{"formula": "AbC BaC-stacked PtSSe on HfS2, with PtSSe ordered Se-Pt-S from the bottom", "case": "site letters run upward, cations lowercase and anions uppercase, layers constrained to equal in-plane lattice constants", "xc": "r2SCAN+rVV10", "remark": "not checked against measurements", "calculated energy gap [eV]": 0.70}
{"formula": "monoclinic ZrO2", "sg": "P21/c, #14", "case": "As substituting for Zr (AsZr), M_tot = 0 μ_B at q = +1, M_tot = 1 μ_B at q = 0", "xc": "HISS", "remark": "one charge is never the lowest (negative U); one vibration describes it poorly; the carrier changes its orbital on the way; such barriers missed their lab check, and real ones can be far lower", "Eb (Marcus), electron capture, q = +1 [eV]": 0.01}